First-principles data

| compound | symmetry | case | functional | remark | result |
|---|---|---|---|---|---|
| polar orthorhombic (Pca21) ZrO2 with La on 6.25% of the cation sites and Ta on 6.25% of the cation sites | - | (001) film at +2% biaxial strain, one quasi-random Zr28La2Ta2O64 cell | r2SCAN+rVV10 | not checked against measurements | a-axis lattice parameter 5.396 angstrom; b-axis lattice constant 5.199 angstrom; c-axis lattice constant 5.057 angstrom |
| Si0.5Ge0.5(100)-(2×1), with one H on each dimer atom | - | etch step (*GeH)(*Si)2SiF + HF(g) + H2O(g) → (*GeH)(*Si)SiF2 + *SiH + H2O(g) (HF breaking the Si-Si back bond, with H2O as the proton's relay), at the Si that starts bonded to F at 1.62, Si at 2.35, Si at 2.36 and Ge at 2.46 Å, whose 2.36 Å bond breaks, 1.22 nm² cell | HSE06-D3(BJ)//r2SCAN+rVV10 | its k-points omit Γ, so the gap may be too wide; one random arrangement of the alloy | theoretical pre-reaction bandgap of the thin slab with surface states 2.00 eV; E_HOMO (slab, before reaction, vs. vacuum) -5.46 eV; slab LUMO energy vs. vacuum before the reaction step -3.45 eV; theoretical transition-state bandgap of the thin slab with surface states 1.90 eV; theoretical electronic gap of the thin product slab (surface states included, no gas-phase products present) 2.16 eV; highest occupied energy level of the slab relative to vacuum after the reaction step and removal of any gaseous product -5.61 eV |
| heavily silicon-doped β-Ga2O3 (C2/m) with dopants occupying 8.33% of the gallium sites (3.2×10²¹ atoms/cm³) | - | periodic supercell, dopant charge state q = 0, site next to 4 O, undoped r2SCAN cell parameters, SOC not included | LAK on r2SCAN geometries | the same calculation in HSE06 missed its lab check | EF relative to the VB edge 5.047 eV; absorption-edge blueshift 1.814 eV; electron effective mass from the plasma frequency 0.598 m_e; ωp (unscreened) 2.70 eV |
| amorphous In-Ga-Zn oxide (In:Ga:Zn = 10:1:1) | - | In atom (neighbours O at 2.19, 2.20, 2.24, 2.24 and 2.24 Å; H at 1.85 Å; nearest metal In at 3.28 Å; 1.85 Å from the defect) at interstitial H (charge -1; as H on metal; nearest metals In at 1.9 Å, In at 2.3 Å, In at 2.9 Å, Ga at 3.1 Å and Ga at 3.4 Å) | r2SCAN ΔSCF | not checked against measurements; a learned potential made the glass; usually not the lowest form at this charge; without the cell's charged background, about 0.2 eV higher per unit of positive charge | In 3d BE shift vs. mean In BE of the defect-free film -0.04 eV |
| cubic Rh | Fm-3m, No. 225 | Be substitutional | PBEsol + defect scattering theory | - | specific residual resistivity (dilute limit) 3.28 μΩ cm per at.% |
| a free-standing (101) film of 6 cation layers cut from rutile (P42/mnm) SnO2 | - | with 1 × (3 O replaced by 2 N) on each face per 27 Å² cell | r2SCAN on r2SCAN+rVV10 geometries | not checked against measurements | surface formation energy (mean of both faces, relative to the crystal and free NH3 and H2O at 0 K) 4.24 J m-2; energy relative to the bulk rutile (P42/mnm) phase and free NH3 and H2O at 0 K 1198.7 meV per cation; energy of the substituted film plus released H2O minus that of the bare film plus consumed NH3, per 3 O replaced by 2 N 4.269 eV; absolute vacuum-level difference between the two surfaces 0.00 eV |
| bare (010) surface of NiSi (space group Pnma, b < a and b < c) | - | surface Ni atom (bonded to 4 Si, and to O of the adsorbate; 0.1 Å above the adsorbate-free surface's top heavy atom) beside intact adsorbed CF3COOH, adsorption density 0.89 nm⁻² | r2SCAN ΔSCF on r2SCAN+rVV10 geometries | its lab check passed, but had no case like this; the thin slab distorts; the surface is metastable, as it has a lower form; its calibration, in a metal, may not carry over; at best metastable, as a reacted form is lower | BE(Ni 2p3/2) relative to the Fermi edge with single-line experimental calibration 852.78 eV |
| gas-phase dissociative ionization e⁻ + EtCHO → CH2CHO⁺ (rearranged) + CH3 + 2 e⁻ | - | parent molecule: propanal | PBE0-D3(BJ)//ωB97X-D3(BJ) | - | thermodynamic energy threshold E_thr at 0 K 12.62 eV |
| gas-phase dissociative electron attachment e⁻ + AlMe(CF3) → AlMe + CF3⁻ | - | - | ωB97M-V//ωB97X-D3(BJ) | not checked against measurements | thermodynamic energy threshold E_thr at 0 K -0.03 eV |
| pair of neutral Rb and Bi atoms in vacuum | - | for the lowest-energy unrestricted determinant found | scalar-relativistic r2SCAN | - | expectation value of S² at a separation of 0.35 Å 2.01; expectation value of S² at a separation of 0.4 Å 1.16; expectation value of S² at a separation of 0.45 Å 12.01; expectation value of S² at a separation of 0.5 Å 12.01; expectation value of S² at a separation of 0.6 Å 6.01; expectation value of S² at a separation of 0.7 Å 0.00 |
| aqueous ligand exchange [YF(H2O)7]²⁺ + F⁻ → [YF2(H2O)6]⁺ + H2O | - | - | PBE0-D3(BJ)/SMD//B3LYP-D4 with 12 explicit outer waters | the same calculation in ωB97M-V/SMD missed its lab check; the method's mean absolute error on like measurements is 2.2 log units | log₁₀ K_bind (25 °C) 2.5 |
| melt-quenched amorphous InGaZnO4 (quench rate 270 K/ps) | - | O atom (bonded to 1 In, 1 Ga and 2 Zn; 3.35 Å from the defect) at interstitial H (charge -1; as a hydroxyl; nearest metals Ga at 2.2 Å, In at 2.6 Å, In at 2.6 Å, Zn at 2.9 Å and In at 3.4 Å) | r2SCAN | such values missed their lab check; a learned potential made the glass; it may ionize in a larger cell; metals trap two of the electrons, and in HSE06 such forms are almost never as stable as charge +1 | ¹⁷O NMR quadrupolar coupling parameter C_Q -2.38 MHz; electric-field-gradient (EFG) asymmetry η 0.88 |
| initially bare TiN(100), after adsorbing 5.6 F per nm² | - | reaction F(g) → F(surface), 0.71 nm² cell | r2SCAN+rVV10 | not checked against measurements | mean reaction energy between zero coverage and this coverage -5.40 eV |
| ligand substitution reaction [Ru(C3H4N2)(H2O)5]³⁺ + C3H4N2 → [Ru(C3H4N2)2(H2O)4]³⁺ + H2O in water | - | ligand, in any protonation state: pyrazole | PBE0-D3(BJ)/SMD//B3LYP-D4 with no outer waters | the same calculation in ωB97M-V/SMD missed its lab check; the method's mean absolute error on like measurements is 8.8 log units | log₁₀ K_bind (25 °C) 9.1 |
| F-containing a-Al2O3 after O → 2 F exchange at 2.7 O/nm² (rearranged structure) | - | reaction O(surface) + 2 HF(g) → 2 F(surface) + H2O(g), simulation cell with a 1.11 nm² cross-section parallel to the surface | rev-vdW-DF2//r2SCAN+rVV10 | not checked against measurements; one patch of a glass that a learned potential made | mean reaction energy between zero coverage and this coverage -1.47 eV; mean energy of reaction for raising the coverage from 1.8 per nm² to this value -1.63 eV |
| w-Ga0.75Sc0.25N:In with In at 16.7% of cation sites | - | no applied stress, one SQS realization with cell contents Ga28Sc12In8N48, uniformly poled (one domain) | r2SCAN | the same calculation in r2SCAN+rVV10 missed its lab check | piezoelectric charge constant d33 9.2 pm/V; piezoelectric charge constant d31 -3.8 pm/V; piezoelectric charge constant d15 -3.8 pm/V; clamped-film piezoelectric coefficient d33,f along c 5.69 pm/V |
| bare Cu(111) | - | full inhibitor layer of butyl(dimethylamino)dimethylsilane (bound by SiMe2(nBu)(NMe2) → SiC8H20N* + ½ H2), 1.48 nm² cell, 1.3 molecules per nm² | rev-vdW-DF2//r2SCAN+rVV10 | r2SCAN+rVV10 missed its lab check on layers' densities and losses | average ΔE of reaction per molecule -0.27 eV; ΔE_rxn for re-adsorbing the most weakly bound molecule -0.33 eV |
| Bi_S in free-standing monolayer 2H-WS2 | - | - | HSE06 | such sites, shapes and spins missed their lab check | μ_spin, net, at charge +1 2 μ_B; distance from Bi to the nearest W atom, charge state q = +1 2.94 angstrom; Bader charge of the Bi atom in charge state +1 0.48 e; μ_spin, net, at charge 0 1 μ_B; distance from Bi to the nearest W atom, charge state q = 0 2.85 angstrom; Bader charge of the Bi atom in charge state 0 0.32 e |
| wurtzite AlN with Zn on 16.7% of the cation sites and Zr on 16.7% of the cation sites | - | (0001) film at 0% biaxial strain, one quasi-random Al32Zn8Zr8N48 cell | r2SCAN | the same calculation in r2SCAN+rVV10 missed its lab check | thickness-mode electromechanical coupling coefficient kt² 11.0 % |
| gas-phase reaction Sn(tBu)(NMe2)3 + H2O → Sn(NMe2)3(OH) + isobutane | - | - | ωB97M-V//PBE0-D3(BJ) | not checked against measurements; the barrier from the reactants' complex may be much higher | one-step enthalpic barrier at 298 K, measured from the isolated reactants 152.0 kJ/mol; Gibbs free energy of activation at 298 K and 1 bar (one step, relative to separated reactants) 200 kJ/mol; Gibbs free energy of activation at 500 K and 1 bar (one step, relative to separated reactants) 232 kJ/mol; Gibbs free energy of activation at 700 K and 1 bar (one step, relative to separated reactants) 263 kJ/mol |
| O-transfer step from adsorbed CH3CO to the Ir(211) surface, CH3CO* → CH3C* + O* | - | - | rev-vdW-DF2 | not checked against measurements | energy of reaction with all species adsorbed separately -0.32 eV |
| pair of neutral Al and Sr atoms in vacuum | - | lowest electronic state found, head-on collision, vs. center-of-mass energy | scalar-relativistic r2SCAN | not checked against measurements | closest-approach distance at 1000 eV 0.505 angstrom; closest-approach distance at 3000 eV 0.3294 angstrom |
| cubic intermetallic AuAl2 | Fm-3m, No. 225 | V_Al–H complex, hydrogen with 1 Au and 1 Al in its coordination shell | r2SCAN | - | Bader charge on H -0.33 e; H Bader volume 7.1 Å^3 |
| P63mc GaN containing 1.2×10²¹ cm⁻³ of Be_Ga substitutional defects (2.78% of Ga sites) | - | non-SOC calculation, ordered array of neutral impurities, host at its undoped r2SCAN lattice constants | TASK on r2SCAN geometries | not checked against measurements | depth of the Fermi level below the VBM (pristine host, same hole density, compensating jellium) 0.163 eV |